Computed values

DFT-r2SCAN predicts that Al0.67Sc0.33N:Mg (layered hexagonal, planarity enforced, Mg = 6.25% of cations, compensating V_N = 2.08% of N sites) (stress-free, one quasi-random Al29Sc16Mg3N47 cell) (remark: not checked against measurements) has a lattice constant a of 3.461 Å and a lattice constant c of 4.288 Å.
rev-vdW-DF2//r²SCAN+rVV10 gives the reaction O-[C3H9Si]* + Ru(EtCp)(NC4H4) → O-Ru(NC4H4)* + [C3H9Si]EtCp (Ru(EtCp)(NC4H4) = (ethylcyclopentadienyl)(pyrrolyl)ruthenium) at a full inhibitor layer of (dimethylamino)trimethylsilane (bound by SiMe3(NMe2) + H* → SiC3H9* + C2H7N; 0.7 per nm²) on methyl-terminated amorphous SiO2 with residual OH (2.8 Si-CH3 and 1.4 OH per nm²), a model of SiOCH (1.45 nm² cell) (remark: not checked against measurements; one patch of a glass that a learned potential made; the slab may have a lower form) a reaction energy (from the separated reactants to the adsorbed products) of 2.22 eV and a reaction energy (from the separated reactants to the separated products) of 3.50 eV.
r²SCAN with semicore states predicts that an O atom (bonded to 1 In, 1 Ga and 1 Zn at 1.84 to 2.04 Å) in low-density amorphous InGaZnO4 (5.53 g/cm³) (defect-free, quenched sample 7) (remark: such values missed their lab check; a learned potential made the glass) has a quadrupole coupling C_Q of ¹⁷O of 5.67 MHz.
PBE0-D3(BJ)//ωB97X-D3(BJ) gives an intermediate of the gas-phase oxidative addition NbCp(CO)3 + H2 → NbH2Cp(CO)3 (singlet, with both the old and the new bonds) (remark: not checked against measurements) an enthalpy at 298 K relative to the separated reactants of -84.1 kJ/mol.
DFT-HSE06 gives C at the O position in ferroelectric orthorhombic HfO2 (in its lowest form at each charge) (remark: the supercell may bias an open shell's anisotropy; not checked against measurements) a slope of the formation energy with tensile biaxial strain in the (001) plane (charge -1, Fermi level at the valence band top) of -164 meV/% and a slope of the formation energy with tensile strain under uniaxial stress along [100] (charge -1, Fermi level at the valence band top) of -41 meV/%.
ωB97M-V//ωB97X-D3(BJ) predicts that the gas-phase dissociative electron attachment e⁻ + Sn(O)H → SnO + H⁻ (remark: not checked against measurements) has a thermochemical threshold energy at 0 K of 0.07 eV.
HSE06 on r²SCAN+rVV10 geometries gives a MoSe2–WSe2–MoSe2 trilayer slab with atomic planes in the sequence AbA BcB CaC from bottom to top (sites lettered from the bottom, anions in capitals, strained to a common lattice) (remark: not checked against measurements) a computed band gap of 1.5 eV.
DFT-PBEsol predicts that the step running along the [1-10] direction on the (110) facet of RuAl [#221] (unreconstructed, one layer high, from the vicinal (2 2 -1) surface with terraces 6.0 Å wide, second lowest-energy edge termination in PBEsol at midway chemical potentials, whose least coordinated atom is Ru with 7 neighbours, with 0.5 fewer Al atoms per period than the crystal and its terraces would have, for the Ru atom with 13 neighbours within 3.09 Å) has an outward displacement from the bulk site (normal to the vicinal surface) of 0.25 Å, a mean change in its bond lengths from the bulk of 1.0 % and a centre of its occupied d states (relative to the Fermi level) of -2.40 eV.
r²SCAN with HSE06 band edges gives H at the O position in orthorhombic PbZrO3 (on the 4g site with 2 Zr + 1 Pb neighbours at a mean 2.21 Å) (remark: this method missed its lab check) a highest stable charge of 1 e and a lowest stable charge of -1 e.
ωB97M-V//PBE0-D3(BJ) predicts that the gas-phase reaction W(CO)5(PMe3) → W(CO)5 + PMe3 (remark: this method missed its lab check) has a bond dissociation enthalpy at 298 K of 218.8 kJ/mol, a Gibbs energy of reaction at 298 K and 1 bar of 171 kJ/mol, a Gibbs energy of reaction at 500 K and 1 bar of 136 kJ/mol and a Gibbs energy of reaction at 700 K and 1 bar of 102 kJ/mol.
PBE0-D3(BJ)/SMD//B3LYP-D4 with no outer waters and a literature proton hydration energy predicts that the aqueous half-reaction [Fe(CN)6]³⁻ + e⁻ ⇌ [Fe(CN)6]⁴⁻ (ligand, in any protonation state: cyanide) (remark: the same calculation in ωB97M-V/SMD missed its lab check; the method's mean absolute error on like measurements is 0.38 V; a species' energy may be somewhat high, as it was relaxed in another filling of its open shell) has a standard reduction potential vs SHE of -0.20 V.
r²SCAN with HSE06 band edges predicts that an interstitial Co atom in 2H-AlN (with the pure elements as reservoirs) (remark: a lower state may be missing; not checked against measurements) has a formation energy with Fermi level in mid gap of 5.04 eV and a most stable charge with Fermi level in mid gap of 1 e.
DFT-PBEsol predicts that wurtzite GaN with In on 16.7% of the cation sites ((0001) film at 0% biaxial strain, one quasi-random Ga40In8N48 cell) (remark: not checked against measurements) has a static permittivity perpendicular to c (at fixed strain) of 10.78 and a static permittivity along c (at fixed strain) of 11.96.
DLPNO-CCSD(T)/CBS//B3LYP-D4 plus ωB97M-V/SMD solvation with no outer waters and a literature proton hydration energy predicts that the aqueous-phase deprotonation step [AsO(OH)3] → [AsO2(OH)2]⁻ + H⁺ (remark: the same calculation in ωB97M-V/SMD missed its lab check; the method's mean absolute error on like measurements is 4.4 log units) has a pKa at 25 °C of 4.9.
r²SCAN+rVV10 gives an isolated slab with 6 metal-atom layers built from bulk P21/c ZrO2 in the (010) orientation (with 2 HF taken up on each face per 27 Å² cell) (remark: not checked against measurements) a mean bond length of OH bound to 2 cations (at the surface) of 2.12 Å and a mean Bader charge of OH bound to 2 cations (at the surface) of -0.65 e.
r²SCAN+rVV10 gives Pca2₁ ZrO2 with 6.25% Ge on the cation sites ((111) film at +2% biaxial strain, one quasi-random Zr30Ge2O64 cell) (remark: the polar phase is strongly distorted) an effective coordination number of Ge of 5.5, a mean bond length of Ge of 1.915 Å, an effective coordination number of Zr of 6.3, a mean bond length of Zr of 2.136 Å, an effective coordination number of O of 3.1 and a mean bond length of O of 2.116 Å.
PBEsol + harmonic transition-state theory on rescaled r²SCAN geometries and vibrations gives interstitial O diffusion in Zr [#194] (in the slowest direction, nearly isotropic) (remark: the same calculation in r2SCAN missed its lab check on diffusivities) a log10 of the diffusivity in m²/s (100 °C) of -33.1, a log10 of the diffusivity in m²/s (400 °C) of -21.1, a log10 of the diffusivity in m²/s (800 °C) of -15.5, an activation energy of diffusion (Arrhenius slope at 400 °C) of 1.99 eV and a log10 of the diffusion prefactor D0 in m²/s (400 °C) of -6.1.
harmonic transition-state theory on RPBE//rev-vdW-DF2 predicts that CHCC(ads) → CHC(ads) + C(ads) on Ir(211) has a log10 of the forward rate constant in s⁻¹ (200 °C) of -0.3, a log10 of the forward rate constant in s⁻¹ (300 °C) of 1.9, a log10 of the forward rate constant in s⁻¹ (400 °C) of 3.5 and a log10 of the backward rate constant in s⁻¹ (300 °C, per site at unit coverages) of -3.2.
r²SCAN-D4//ωB97X-D3(BJ) gives gas-phase SiH2Cl2 activation by Co(CO)3 through oxidative addition to yield Co(SiH2Cl)Cl(CO)3 (remark: the same calculation in ωB97M-V missed its lab check on transition metals' reaction enthalpies) a reaction enthalpy at 298 K of -44.4 kJ/mol.
RPBE on rescaled r²SCAN geometries (VASP) gives substitutional Ag on the Al site at the (111) intrinsic stacking fault in Al [#225] (relative to its site in the bulk) (remark: not checked against measurements) a site energy (1.2 Å from the fault's middle, in hexagonal stacking) of 0.012 eV, a site energy (3.5 Å from the fault's middle, in cubic stacking) of 0.038 eV and a site energy (5.8 Å from the fault's middle, in cubic stacking) of -0.023 eV.
CCSD(T)//ωB97X-D3(BJ) predicts that the Si(CH3)3 + H2O abstraction channel of the gas-phase SiH(CH3)3 + OH reaction has a reaction enthalpy at 298 K of -99.2 kJ/mol.
PBE0-D3(BJ) on r²SCAN+rVV10 geometries predicts that the reaction Si-N + HBr → Si-Br + H-N of one molecule with one Si-N bond in hydrogenated amorphous silicon nitride (SiN:H) with 20% H (modelled as Si44N62H26) (at one 1.79 Å bond picked for a low product and as typical, with the attacked Si bonded to 1 H and 3 N, and the leaving N to 1 H and 2 Si at angles of 109° and 136° to the bond) (remark: the same calculation in r2SCAN+rVV10 missed its lab check on reaction energies; the glass is a bond-switching model; the molecule falls apart with no barrier; includes a lasting rearrangement of the glass) has a reaction energy (from the free gas and the empty glass, negative if favourable) of -1.52 eV.
PBE0-D3(BJ)//ωB97X-D3(BJ) predicts that the gas-phase dissociative ionization e⁻ + CH3CHFCH3 → iPr + F⁺ + 2 e⁻ (parent molecule: 2-fluoropropane) has a thermochemical threshold energy at 0 K of 22.16 eV.
rev-vdW-DF2//r²SCAN+rVV10 gives HNMe2 adsorbed on fluorinated α-Al2O3(0001), with 15.3 bridging F per nm² (coverage 0.73 per nm², intact) (remark: not checked against measurements) an adsorption energy (negative if bound) of -0.23 eV.